Q: What does r2SCAN give for a (100)-oriented Be2SiS4 surface in I-42m?
A: The surface energy γ is 0.48 J m-2.

Q: What does r2SCAN give for the (211) surface of Sc2MgIr2Sb2 in I-42d (remark: may be polar)?
A: The surface energy γ is 1.16 J m-2.

Q: What does r2SCAN with independent particles and G0W0's gap, where absorption reaches 1 per μm give for ZnAl2Te4 (zinc aluminum telluride) in I-42m (gap: G0W0, wavelength: 193, thickness: 500)?
A: The absorption onset (α = 1 μm⁻¹) is 2.93 eV.

Task: estimate the an independent-particle absorption spectrum (r2SCAN, shifted to HSE06's gap) result for Pb2HfTiO6 in P2_1/c (gap: HSE06, wavelength: 532, thickness: 500).
Answer: calculated optical absorption edge minus bandgap 0.61 eV, index of refraction at 532 nm 2.53 and 532 nm birefringence 0.042